mBEEF gives calcium thiogallate (space group #87) an electron effective mass of 0.64 m_e.
SCAN predicts that Mg2Al2O5 (space group P63/mmc) has an electron effective mass of 0.36 m_e.
HSE predicts that Ir2Sn2SeS (space group #7) (-1.2% biaxial strain in the (010) plane) has an electron effective mass of 2.43 m_e.
LAK predicts that KCdGeO3F (space group #187) (on the lattice of KSrGeO3F) has an electron effective mass of 0.31 m_e.
GGA-PBEsol predicts that β-gallium(III) selenide (+3.6% shear strain between [100] and [010]) has an electron effective mass of 0.13 m_e.
r²SCAN predicts that GdAgOS (space group P4/nmm) (on the lattice of GdAgOSe) has an electron effective mass of 0.29 m_e.
GGA-PBEsol gives lithium copper zirconium telluride (LiCu3ZrTe4) (space group #215) an electron effective mass of 0.89 m_e.
r²SCAN predicts that beryllium cadmium tin oxide (BeCdSnO4) (space group #82) has an electron effective mass of 0.28 m_e.